Computed values

crystal, symmetry, case, theory, remark, result
production of SH⁻ plus SiCl3 by dissociative attachment of a free electron to vapor-phase SiCl3(SH), -, -, CCSD(T)//ωB97X-D3(BJ), not checked against measurements, thermodynamic threshold energy at 0 K 1.57 eV
Mg-Zr co-doped wurtzite GaN with 16.7% Mg and 16.7% Zr on the cation sites, -, "(0001) film at 0% biaxial strain, one quasi-random Ga32Mg8Zr8N48 cell, single domain", r2SCAN+rVV10, not checked against measurements, C11 282 GPa; C12 133 GPa; C13 112 GPa; C33 245 GPa; C44 77 GPa
gas-phase MoBr2 fragmenting into MoBr and atomic bromine, -, -, PBE0-D3(BJ)//ωB97X-D3(BJ), not checked against measurements, D_0 3.29 eV
reaction CF3CH2OCF2CHF2(g) → CHF2CF2OCH2(g) + CF3(g), -, "parent molecule: 1,1,2,2-tetrafluoroethyl 2,2,2-trifluoroethyl ether", ωB97M-V//ωB97X-D3(BJ), not checked against measurements, D_0 4.14 eV
intermediate in the aqueous cleavage of the Ge-Ge bond of GeH(GeH3)(SiH3)-GeH3 (a cluster model of SiGe) by F⁻, -, "3 further explicit waters, etchant at 1 mol/L, direct path with no adduct; at this point: with the bond broken and a new group on the center", B3LYP-D4/C-PCM, -, "germanium–germanium separation along the bond to the leaving group 3.637 Å; d(Ge–F) of the new bond 1.895 Å; ∠(new bond, bond to LG) 167 °"
sinoite (Si2N2O), -, "nearest-neighbor V_Si–V_N pair, charge +1, spin 1, about C1 symmetry, nucleus: Si with 1 O at 1.61 Å and 3 N at 1.70 to 1.95 Å, 6.61 Å from the atom with the most spin", DFT-HSE06, -, Voronoi spin population of the atom 0.012 electrons; s contribution to the site's PAW-sphere spin magnetisation 0.001 electrons; p-orbital spin population in the atom's PAW sphere 0.002 electrons; integrated d spin density inside the atomic PAW sphere 0.002 electrons
hydrogen interstitial defect in amorphous In-Ga-Zn oxide of metal composition In:Ga:Zn = 2:2:1, -, 168-atom sample no. 6, HISS + transition-state theory with r2SCAN prefactors, "a learned potential made the glass; the activation energy is too high, to judge by measurements; corrected for the glass's own relaxation", "common logarithm of the defect's diffusion coefficient in cm² s⁻¹, charge state +1, 100 °C -18.0; common logarithm of the defect's diffusion coefficient in cm² s⁻¹, charge state +1, 200 °C -14.6; common logarithm of the defect's diffusion coefficient in cm² s⁻¹, charge state +1, 300 °C -12.4; common logarithm of the defect's diffusion coefficient in cm² s⁻¹, charge state +1, 400 °C -10.8"
amorphous Al2O3 with a surface OH density of 7.2 nm⁻², -, "C atom (bonded to 3 H and In; one of 3 alike) of intact adsorbed InMe3, coverage 0.90 per nm²", HSE06 ΔSCF on r2SCAN+rVV10 geometries, "not checked against measurements; one small patch, and a learned potential made the glass; the surface is metastable, as it has a lower form; at best metastable, as a reacted form is lower; a bond of the surface opens", C 1s binding energy shift with respect to C bound to 3 H and one In in gaseous trimethylindium -1.44 eV
gaseous SeH(vinyl), -, name: hydrido(vinyl)selenium, B2GP-PLYP-D3(BJ)//ωB97X-D3(BJ), not checked against measurements; the ion is at best metastable, AEA -0.80 eV; first VDE of the corresponding monoanion 1.07 eV
gas-phase reaction AsMe → As + Me, -, -, PBE0-D3(BJ), -, bond dissociation enthalpy at 298 K 239.3 kJ/mol; ΔS_rxn at 298 K and 1 bar 113 J/(mol K)
OH-terminated amorphous Ta2O5 (4.7 OH nm⁻²), -, "reaction Ru(tmm)(CO)3 → Ru(tmm)(CO)2* + CO (Ru(tmm)(CO)3 = tricarbonyl(trimethylenemethane)ruthenium) at a full inhibitor layer of acetic acid (bound by AcOH + OH* → C2H3O2* + H2O; 3.9 per nm²), less one molecule per cell,, 1.27 nm² cell", r2SCAN+rVV10, "not checked against measurements; from a constrained structure, not a true saddle; one patch of a glass that a learned potential made; the slab has a lower form", "ETS relative to the separated reactants 0.90 eV; transition-state energy relative to the adsorbed state 2.06 eV; ΔETS, inhibited minus uninhibited surface, each at its best site 0.22 eV"
amorphous-phase InGaZnO4, -, "Ga atom (bonded to 4 O; 2.45 Å from the defect) at interstitial H (charge +1; as a hydroxyl; nearest metals Ga at 2.4 Å, Ga at 2.5 Å, In at 2.5 Å, In at 2.6 Å and Zn at 3.3 Å)", DFT-r2SCAN, "such values missed their lab check; a learned potential made the glass; the sign means little, as η is near 1", ⁷¹Ga C_Q 15.5 MHz; quadrupolar asymmetry 0.92
dissociation of adsorbed Rh(CH2CHCH2)3 into adsorbed Rh(CH2CHCH2)2(CH2CHCH) and H on NH-precovered Rh(111) (3.8 NH per nm²), -, 1.57 nm² cell, RPBE//rev-vdW-DF2, "the reactant is unbound in this method, so this means little", "intrinsic activation energy of the surface step, from the adsorbed reactant 1.08 eV"
gas-phase electron-impact dissociative ionization Ir(O2CH) + e⁻ → Ir⁺ + O2CH + 2e⁻, -, -, ωB97M-V//ωB97X-D3(BJ), not checked against measurements; a ground state's spin is unsure, thermodynamic threshold energy at 0 K 12.18 eV
amorphous SiO2 with 4.1 Si-CH3 per nm², -, "C atom (in a molecule with no bond to the surface; bonded to H and 2 N) of intact adsorbed imidazole, coverage 0.69 per nm²", HSE06 ΔSCF on r2SCAN+rVV10 geometries, "not checked against measurements; one small patch, and a learned potential made the glass", core-level C 1s binding-energy shift (relative to C bonded to H and 2 N in gaseous imidazole) -1.41 eV
Ag2ScAl, Fm-3m, "(111) top surface, current along [10-1], single crystal with fully diffuse surfaces", r2SCAN + a Boltzmann size-effect model, not checked against measurements; its bulk resistivity comes from a calculation that missed its lab check, electrical resistivity as a 5 nm thin film at 295 K 36.0 μΩ·cm; electrical resistivity as a 10 nm thin film at 295 K 26.4 μΩ·cm; electrical resistivity as a 20 nm thin film at 295 K 21.5 μΩ·cm
aqueous cleavage of the Sn-O bond of Sn(OH)3-OSi(OH)3 (a cluster model of a silicate of Sn) by water, -, "3 further explicit waters, in pure water, hydrolysis", r2SCAN-D4/SMD//B3LYP-D4, "this method missed its lab check; rough, as its top isn't a saddle; the metal has fewer neighbors than in many solids, so may react far more easily than its film; the metal may hold too few waters; ωB97M-V's barriers on metals are below measured ones; forms with a further bridge, which can be much lower, were left out", ΔG‡ at 25 °C (maximum rise in G from the reactants or any prior minimum) 43.2 kJ/mol; common logarithm of the transition-state theory (TST) rate per bond per second in pure water at 25 °C 5.2
gaseous Mo(EtCp)H2, -, name: (ethylcyclopentadienyl)dihydridomolybdenum, binary-encounter-Bethe (BEB) theory on Hartree-Fock orbitals with an ωB97M-V threshold, not checked against measurements; Hartree-Fock's electronic state may differ from DFT's, maximum total EI cross section 21.3 Å²; electron energy at the ionization cross section maximum 72 eV
Ir, "Fm-3m, #225", "C_i diffusion, at the highest saddle for diffusion in three dimensions, C next to 3 Ir", DFT-r2SCAN, "rough, from a coarse k-mesh", V_rel 11.5 Å^3
cyclo[C(CH2CH3)(SiCl)CHCHCHCH] adsorbed on Ru/Si-terminated CsCl-type RuSi(110), -, -, rev-vdW-DF2, -, nearest surface Ru distance from adsorbate Si 2.44 Å; shortest bond from adsorbate Si to surface Si 2.58 Å; nearest surface Ru distance from adsorbate C 2.26 Å; longest C–C bond in the adsorbed species 1.57 Å; C–Si bond distance in the adsorbate 2.00 Å; Si–Cl bond distance in the adsorbate 2.11 Å
SnAgY, "P63mc, #186", r2SCAN structure, PBEsol + Boltzmann transport with a constant relaxation time, the same calculation in r2SCAN missed its lab check on Hall coefficients for a constant mean free path; the mean Hall coefficient's sign depends on the scattering that is assumed; so anisotropic that a polycrystal's value can lie far from the mean, ordinary Hall coefficient for B ∥ a and ωcτ ≪ 1 at 295 K (RH < 0 for electrons) 25.3 ×10⁻¹⁰ m³/C; ordinary Hall resistivity per unit field ρH/B at 295 K for weak B along c (negative for electron-like conduction) 48.2 ×10⁻¹⁰ m³/C; direction-averaged initial slope dρ_H/dB of the ordinary Hall resistivity at 295 K (negative if electron-like) 32.9 ×10⁻¹⁰ m³/C
H_i at the Σ3 (112)[1-10] STGB in CsCl-type NiAl, -, one solute atom per 0.80 nm², DFT-r2SCAN, not checked against measurements, "change in Griffith work of interfacial separation per solute atom (Rice-Wang, negative if embrittling), solute at the energetically preferred site on either fracture surface -1.03 eV; change in work of separation per unit area (solute at its most stable site on either fracture surface) -0.21 J m-2; free-surface segregation energy ΔE_seg^FS in NiAl, relative to the solute on an interstitial bulk site, for the most stable site on either fracture surface (negative = segregation favored) -1.39 eV"
nitrogen-doped 2H-MoSe2 (P63/mmc) at a doping level of 5.0×10²⁰ atoms/cm³ (1.56% Se-site substitution), -, "bulk layered crystal, periodic array of neutral dopants, at the undoped r2SCAN+rVV10 lattice, no spin-orbit coupling", TASK on r2SCAN+rVV10 geometries, not checked against measurements; its carriers are neither clearly free nor bound; the valence band edge is ill-defined, "computed mean in-gap impurity-band position ⟨EIB⟩ − E_VBM (minority spin) 0.16 eV; computed low-energy edge of the spin-minority impurity band (IB) in the forbidden gap, measured from the VB top 0.11 eV; computed height of the minority-spin in-gap dopant band top above the VB edge 0.25 eV; occupancy of the minority-spin in-gap impurity band 9 %; percentage nitrogen character of the dopant-induced in-gap band in the minority spin channel 11 %; degree of localisation of the minority-spin in-gap impurity band on the atoms neighbouring N 15 %"
the gas-phase dissociation AlMe(OH)⁺ → Al(OH)⁺ + CH3, -, -, ωB97M-V//ωB97X-D3(BJ), not checked against measurements, D(0 K) 3.88 eV
an adlayer of CH3C on Al/Co-terminated CoAl(110), -, 0.91 nm² cell, rev-vdW-DF2, the program warned about an electronic state, "Φ at 5.5 adsorbates per nm² 3.53 eV; mean Bader partial charge summed over each adsorbate, at 5.5 adsorbates per square nanometer -0.82 e; Φ at 6.6 adsorbates per nm² 3.48 eV; mean Bader partial charge summed over each adsorbate, at 6.6 adsorbates per square nanometer -0.88 e; Φ at 7.7 adsorbates per nm² 3.37 eV; mean Bader partial charge summed over each adsorbate, at 7.7 adsorbates per square nanometer -0.88 e"
"(010) face of orthorhombic NiSi (Pnma, b shortest), initially bare, with hydrogen adsorbed at an areal density of 7.1 atoms nm⁻²", -, "reaction 1/2 H2(g) → H(surface), 1.13 nm² cell", RPBE//r2SCAN+rVV10, "not checked against measurements; a rebuilt layer, which a real surface needn't reach; the starting surface has a lower form", average ΔE of reaction over the coverage range from zero to the present coverage -0.27 eV; mean ΔE_rxn from 3.5 nm⁻² up to this coverage -0.09 eV
3C-SiC, F-43m, "Co on Si's site, in its lowest form at each charge", DFT-r2SCAN, not checked against measurements, "P_min (q = 0), lowest principal value of the elastic dipole tensor Pij (P > 0 for expansion) -1.4 eV; middle principal value of the elastic dipole tensor Pij at q = 0 (positive = expands the crystal) -1.3 eV; P1 in the 0 charge state (elastic dipole principal values ordered P1 ≥ P2 ≥ P3, positive for dilatation of the crystal) 6.2 eV"
clean (100) surface of TiN, -, "reaction [C4H9S]* + WF6 → F* + [C4H9S]WF5 at a full inhibitor layer of butanethiol (bound by BuSH → C4H9S* + ½ H2; 5.6 per nm²), 1.78 nm² cell", rev-vdW-DF2//r2SCAN+rVV10, "not checked against measurements; from a constrained structure, not a true saddle; the constraint may raise the top; the reference layer relaxed to a lower form; the top may be a constrained point on the way into the layer", ETS relative to the separated reactants 1.60 eV
O vacancy near the interface of orthorhombic Hf0.5Zr0.5O2(100) on amorphous SiO2, -, "1.8 Å into the amorphous SiO2 from interface 1, total charge 0, reaction: Si-Si + a free H atom → Si• + H-Si, or a bridge of H", DFT-r2SCAN, one path at one site in one model; an end point may not be fully relaxed; may include a change elsewhere in the stack; not checked against measurements, energy of the initial state relative to the neutral site alone and a free H atom -0.05 eV
"Yb-substituted GaN in the layered hexagonal phase, kept flat, with Yb at 4.17% cation-site occupancy", -, "stress-free, one quasi-random Ga46Yb2N48 cell", r2SCAN+rVV10, -, average Bader charge of Ga 1.70 e; average Bader charge of Yb 1.94 e; average Bader charge of N -1.71 e
"SiCl3F(ads) → SiCl2F(ads) + Cl(ads) on Si-terminated RhSi(011) (MnP type, axes b < a < c)", -, -, RPBE//rev-vdW-DF2, "further bonds break past the saddle; the reactant is unbound in this method, so this means little", "intrinsic activation energy of the surface step, from the adsorbed reactant 1.10 eV"
bare RuAl (110) substrate, -, "surface Ru atom (bonded to H, 6 Al and 4 Ru; 0.1 Å above the adsorbate-free surface's top heavy atom) beside reacted EtSH (split into C2H5S (on Ru) and H (on Ru)), coverage 1.00 per nm²", r2SCAN+rVV10, other products may be lower, Ru–H bond length 1.84 Å; minimum Ru–Al bond length 2.57 Å; distance from Ru to its farthest bonded Al neighbor 2.62 Å; shortest Ru–Ru bond length 2.96 Å; largest bond length d(Ru–Ru) 3.04 Å